Simulation summary

Within PBE, aluminum replacing gallium (Al(Ga)) in A15 V3Ga (1 of 8 replaced) is found to have a maximum atom-resolved spin moment of 0.204 μB.